Task: estimate the GGA-PBE result for MgHfHg6 (P-6m2).
Answer: density of states within about 0.2 eV of the Fermi energy 0.493 states/eV per atom

Q: What does r²SCAN give for Ta3Ti3C4 (P3m1)?
A: The density of states within about 0.2 eV of the Fermi energy is 0.394 states/eV per atom, the spin polarization P close to the Fermi level is 9.97 % and the maximum local spin moment is 0.510 μ_B.

Q: What does GGA-PBEsol give for MnInAl (Fmmm)?
A: The density of states within about 0.2 eV of the Fermi energy is 0.608 states/eV per atom, the spin polarization P close to the Fermi level is -22.24 % and the maximum local spin moment is 1.678 μ_B.

Task: estimate the AM05 result for CrN (P-6m2) ((11-20) biaxial strain, ε = -2.4%).
Answer: density of states within about 0.2 eV of the Fermi energy 0.663 states/eV per atom, ⟨vF⟩ 3.502 10⁵ m/s, energy relative to the unstrained structure 28.84 meV per atom and average in-plane stress (tensile positive) -25.18 GPa

Q: What does r²SCAN give for ZrTiSi2 (Pmmm) (at 6 GPa) (remark: doubtful: the k-mesh, or the interpolation on it, may be too coarse)?
A: The density of states within about 0.2 eV of the Fermi energy is 0.436 states/eV per atom and the ⟨vF⟩ is 5.542 10⁵ m/s.

Q: What does PW91 give for BaAg2As2 (I4/mmm) (under 20 GPa)?
A: The density of states within about 0.2 eV of the Fermi energy is 0.389 states/eV per atom.

Task: estimate the rSCAN result for ordered TaAs0.5P0.5 (Imm2) ((001) biaxial strain, ε = -3%).
Answer: density of states within about 0.2 eV of the Fermi energy 0.116 states/eV per atom, energy relative to the unstrained structure 37.18 meV per atom and average in-plane stress (tensile positive) -12.16 GPa

Q: What does LDA give for B2 TiRu (Pm-3m) (under 4.5 GPa)?
A: The density of states within about 0.2 eV of the Fermi energy is 0.259 states/eV per atom and the ⟨vF⟩ is 7.659 10⁵ m/s.

Task: estimate the GGA-PBE result for V6GaSi (Pm-3).
Answer: density of states within about 0.2 eV of the Fermi energy 1.612 states/eV per atom

Q: What does GGA-PBE give for ordered MoZr0.5Ti0.5N2 (Pmm2)?
A: The density of states within about 0.2 eV of the Fermi energy is 0.513 states/eV per atom.

Task: estimate the GGA-PBE result for SnGe (C2/m) (+4.5% biaxial strain in the (010) plane, other dimensions held).
Answer: density of states within about 0.2 eV of the Fermi energy 0.515 states/eV per atom, energy relative to the unstrained structure 34.41 meV per atom and average in-plane stress (tensile positive) 4.303 GPa

Task: estimate the PW91 result for AuSb2GaSe5 (P3m1).
Answer: density of states within about 0.2 eV of the Fermi energy 0.214 states/eV per atom

Q: What does optB88-vdW give for A15 Nb3Pt?
A: The density of states within about 0.2 eV of the Fermi energy is 1.255 states/eV per atom.

Task: estimate the LDA result for diamond cubic Sn ((001) biaxial strain, ε = +1.5%).
Answer: density of states within about 0.2 eV of the Fermi energy 0.066 states/eV per atom, energy relative to the unstrained structure 3.203 meV per atom and average in-plane stress (tensile positive) 0.950 GPa

Task: estimate the WC result for In3Te2S (P-3m1).
Answer: density of states within about 0.2 eV of the Fermi energy 0.433 states/eV per atom

Q: What does GGA-PBE give for Pb2V2Te5 (P-3m1)?
A: The density of states within about 0.2 eV of the Fermi energy is 0.753 states/eV per atom, the spin polarization P close to the Fermi level is 91.47 % and the maximum local spin moment is 2.153 μ_B.

Q: What does GGA-PBEsol give for ScYN2 (R-3m) (on the lattice of ScInN2)?
A: The density of states within about 0.2 eV of the Fermi energy is 0.037 states/eV per atom.

Q: What does GGA-PBE give for Nd2CoO4 (I4/mmm) (remark: doubtful)?
A: The density of states within about 0.2 eV of the Fermi energy is 0.776 states/eV per atom and the spin polarization P close to the Fermi level is 2.54 %.

Task: estimate the WC result for B2 NiAl (Pm-3m) (-2.4% strain along [001], no Poisson relaxation).
Answer: density of states within about 0.2 eV of the Fermi energy 0.413 states/eV per atom and ⟨vF⟩ 7.380 10⁵ m/s

Task: estimate the WC result for AgIn (C2/m).
Answer: density of states within about 0.2 eV of the Fermi energy 0.316 states/eV per atom and ⟨vF⟩ 12.12 10⁵ m/s

Q: What does revTPSS give for Li2PtOsO6 (R-3) ((0001) biaxial strain, ε = -1%)?
A: The density of states within about 0.2 eV of the Fermi energy is 0.420 states/eV per atom.

Q: What does GGA-PBEsol give for TaMoIr3Co3 (Amm2) ((010) biaxial strain, ε = +1.5%)?
A: The density of states within about 0.2 eV of the Fermi energy is 0.752 states/eV per atom, the energy relative to the unstrained structure is 11.12 meV per atom and the average in-plane stress (tensile positive) is 9.042 GPa.

Q: What does r²SCAN give for NbMoN2 (P-3m1)?
A: The density of states within about 0.2 eV of the Fermi energy is 0.389 states/eV per atom and the ⟨vF⟩ is 6.052 10⁵ m/s.

Q: What does vdW-DF-C09 give for IrAgCuIn (Pmmm) (-2.25% (001) biaxial strain, out-of-plane dimension fixed)?
A: The density of states within about 0.2 eV of the Fermi energy is 0.252 states/eV per atom, the ⟨vF⟩ is 7.206 10⁵ m/s, the energy relative to the unstrained structure is 20.98 meV per atom and the average in-plane stress (tensile positive) is -10.26 GPa.